Simulation summary

With PBEsol, we obtain for Li3AcAsP [C2/m] a longitudinal sound velocity v_l (polycrystalline) of 4.598 km s⁻¹, a transverse sound velocity v_t of the polycrystalline aggregate of 2.824 km s⁻¹ and a θ_D^el of 346.9 K.
With PBEsol, we obtain for the (110) surface of Hf5Ru4Zn [P4/mmm] (9.1 Å film) an electronic DOS in a window of about ±0.2 eV centered on the Fermi energy of 0.684 states/eV per atom.
Calculations on a neutral cadmium-site vacancy (site 3 of 5) in monoclinic Cd5ZnS2Se4 [No. 8] (36 atoms per supercell) with r2SCAN yield an average outward relaxation of the first-neighbor shell around the defect of -0.095 Å and a max. displacement of host atoms of 0.170 Å.
With r2SCAN, we obtain for the (10-11) surface of Ta7Rh6 [R-3m] (8.8 Å film) a nearest-neighbor distance averaged over all atoms of 2.609 Å, a z_max − z_min of the slab's atomic positions of 8.184 Å and a min. internuclear distance of 2.534 Å.
With WC, we obtain for orthorhombic Cu2SnSeTe2 [No. 36] an electronic DOS in a window of about ±0.4 eV centered on the Fermi energy of 0.330 states/eV per atom.
With r²SCAN+SOC, we obtain for orthorhombic Pd3Te2 [No. 72] an electronic DOS in a window of about ±0.2 eV centered on the Fermi energy of 0.578 states/eV per atom.
With r2SCAN, we obtain for monoclinic TiTa2Nb2C4 [No. 8] a crystallographic density D_x of 9.754 g/cc, a nearest-neighbor distance averaged over all atoms of 2.096 Å, a lattice parameter a of 9.904 Å, a length of lattice vector b of 4.468 Å, a cell length c of 7.003 Å and a ∠(a, c) of the conventional cell of 135.0 degrees.
With HISS, we obtain for cubic Ca2SiGeO6 [No. 225] a θ_D^el of 894.1 K.
Calculations on the (100) orthorhombic ZrTa2C surface [No. 65] (7.2 Å thick layer) with LDA (remark: doubtful: it includes the strain energy of another functional's geometry) yield a surface energy per unit area of 2.6 J/m2.
Calculations on the (111) vacancy-ordered double perovskite Cs2SnBr6 surface [No. 225] (6.2 Å thick layer) with PBEsol yield a surface energy per unit area of 0.1 J/m2.
With HISS, we obtain for tetragonal CsLiI2 [No. 129] a calculated min. direct gap of 5.236 eV.
Calculations on boron replacing carbon (next to 2 Nb, 3 Ta and 1 Ti) in triclinic Ta3Nb2TiC6 [No. 2] (substitution level 1/12) with PBEsol yield an electronic DOS in a window of about ±0.4 eV centered on the Fermi energy of 0.335 states/eV per atom.